DFT results

| Formula | Space group | Theory | Electron-phonon coupling constant |
|---|---|---|---|
| BaPtSb | P-6m2 | linear response in PBEsol | 0.83 |
| α-Ti3SiC2 | - | linear response in PBEsol | 0.29 |
| Ba2Al2GeSi | P-6m2 | linear response in PBEsol | 0.79 |
| α-WSi2 | - | linear response in PBEsol | 0.08 |
| RhBe5 | F-43m | linear response in r2SCAN | 0.46 |
| La2NCl | R-3m | linear response in PBEsol | 0.17 |
| PtB | P-3m1 | linear response in PBEsol | 0.10 |
| TiTa2W | F-43m | linear response in PBEsol | 1.06 |
| ScMg6In3B8 | P-6m2 | linear response in r2SCAN | 0.50 |
| Ca2ZnSi3 | Imm2 | linear response in PBEsol | 0.42 |
| LiPd2CuH | P4/mmm | linear response in PBEsol | 0.33 |
| Lu2NiPd | Fm-3m | linear response in PBEsol | 0.28 |
| Ti2NbIn | P4/mmm | linear response in PBEsol | 0.60 |
| ScZrTc4 | F-43m | linear response in r2SCAN | 1.70 |
| Nb7Ru | Im-3m | linear response in PBEsol | 0.60 |
| ordered La3In0.5Ga0.5 | P4/mmm | linear response in PBEsol | 1.82 |
| YScS2 | R-3m | linear response in r2SCAN | 0.78 |
| LiCa | Pm-3m | linear response in PBEsol | 0.18 |
| MoReBe4 | F-43m | linear response in PBEsol | 0.20 |
| L12 CuAu3 | - | linear response in PBEsol | 0.18 |
| Tc2BH | P63/mmc | linear response in r2SCAN | 0.25 |
| YRh3B2 | P6/mmm | linear response in r2SCAN | 0.75 |
| ScMoB4 | Immm | linear response in r2SCAN | 0.46 |
| PdAu3 | I4/mmm | linear response in PBEsol | 0.11 |
| V3Re3OsSi | R-3m | linear response in PBEsol | 0.26 |
| AuBi | P63/mmc | linear response in PBEsol | 0.63 |
| B2 PdIn | - | linear response in PBEsol | 0.53 |
| LaSn2 | Cmmm | linear response in PBEsol | 0.52 |
| ScB | R-3m | linear response in PBEsol | 0.28 |
| Ir2BeSi | Fm-3m | linear response in r2SCAN | 0.30 |
| SrCu2 | P6/mmm | linear response in PBEsol | 0.18 |
| LaRu2Si2 | I4/mmm | linear response in PBEsol | 0.25 |